hexagonal magnesium platinum aluminum silicide (Mg4Pt2AlSi) (P-6m2, hexagonal); r2SCAN; wavelength of the reflectance dip 480 nm; reflectivity at the bottom of the spectral dip 43 %
SrPd4In2Al (R-3m); r2SCAN; average volume per atom 19.9 Å³ per atom
Cs2PaTe3O12 (R-3m); r2SCAN; interband imaginary permittivity ε″ at 3 eV 1.4; interband imaginary permittivity ε″ at 5 eV 2.0
orthorhombic Ca2CmO4 (Pbam, orthorhombic); r2SCAN shifted to the HSE06 gap; static refractive index n(0) 2.14; electronic dielectric constant 4.60; refractive index at 589 nm 2.40; Δn (long-wavelength limit) 0.282; Δn at 589 nm 0.483; energy at which direct absorption first reaches 1 per micrometre 1.91 eV
cubic Sc2O3 (Ia-3, cubic); r2SCAN + SOC; spin-orbit split-off energy 0.025 eV; valence-band spin-splitting energy 0.00 meV; coefficient α of the SOC-induced valence-band spin splitting 0.00 eV Å; conduction-band spin splitting 0.00 meV; coefficient α of the linear-in-k spin splitting in the conduction band 0.00 eV Å
monoclinic calcium silver nitride (Ca6Ag2N) (P2_1/c, monoclinic); r2SCAN; bulk modulus B_0 31 GPa
hexagonal Y3Mg3Ir2Pt intermetallic (P-62m, hexagonal); r2SCAN; Y 4d electron count per atom (filled states) 2.2; occupied Y 4d band centre relative to E_F -2.57 eV; Ir 5d electron count per atom (filled states) 8.4; occupied Ir 5d band centre relative to E_F -2.43 eV; Pt 5d electron count per atom (filled states) 9.3; occupied Pt 5d band centre relative to E_F -3.65 eV
monoclinic Y8Zn2Ga intermetallic (C2/m, monoclinic); r2SCAN; Ga 4p electron count per atom (filled states) 2.6; occupied Ga 4p band centre relative to E_F -1.87 eV